DFT results

anisotropic Eliashberg theory in r2SCAN gives Zr₂Al [I4/mcm, tetragonal] a superconducting temperature by anisotropic Eliashberg theory in r2SCAN of 1.8 K.
r2SCAN+rVV10 predicts that Sb₂TeS₂ [P2₁/c, monoclinic] has a density of 5.05 g/cm³, an energy above competing phases of 24 meV/atom and a cohesive energy of 3.08 eV/atom.
r2SCAN gives Ca₅ZnTi₆O₁₈ [P3, trigonal] a formation energy of -3.3 eV/atom.
r2SCAN, of the electrons alone, at long wavelengths predicts that Cs2GeCl4 [Fmm2] has a refractive index of 1.838 and a birefringence of 0.149.
r2SCAN predicts that MoBeB₄ [P6̄m2, hexagonal] has a density of 4.95 g/cm³, an energy above competing phases of 101 meV/atom, a cohesive energy of 5.88 eV/atom and a states at Fermi level of 0.06 per eV per atom.
PBE0 gives BaGaO(BO₃) [P3, trigonal] a volume of 15 Å³/atom.
r2SCAN, for the best-conducting or the mean polarisation predicts that Li2PdAl [F-43m] has an energy of the lowest plasmon for the best-conducting or the mean polarisation of 7.42 eV.
HSE06 predicts that La2(SO4)3 [C2/c] has a calculated least direct gap of 7.45 eV.
r2SCAN gives CuTh₂AsN₂ [P6₃/mmc, hexagonal] a formation energy of -1.6 eV/atom.
HSE06 predicts that PbBrF [P4/nmm] has a calculated least direct gap of 3.56 eV.
r2SCAN predicts that CsAlSbBr₇ [Cm, monoclinic] has a formation energy of -1.2 eV/atom.
r2SCAN predicts that LiLu₂Al [Fm3̄m, cubic] has a magnetic moment of 0.0 μB/atom.
PBEsol, Reuss's bound at 300 K predicts that TbRu₂CP [Cmcm, orthorhombic] has a Reuss bulk modulus at 300 K by PBEsol of 204 GPa.
r2SCAN predicts that ScVGe [P4/nmm] has a calculated band gap of 0.0 eV.
r2SCAN gives HfRh2Pt [P4/mmm] a density of 15.72 g/cm³, a cohesive energy of 6.69 eV/atom and a states at Fermi level of 0.569 per eV per atom.
r2SCAN+rVV10, for the best-conducting or the mean polarisation gives Nb₉Pd [R3̄m, rhombohedral] (remark: above a zero of ε1 at 4.13 eV that is too damped to count) an energy of the lowest plasmon for the best-conducting or the mean polarisation of 11.20 eV.